crystal & symmetry & case & functional & min. optical phonon freq. at Γ (imag. as negative) [cm-1] \\
\hline
tetragonal NiPtCo₂ & I4/mmm, No. 139 & -1% biaxial strain in the (100) plane & r²SCAN & 143.1 \\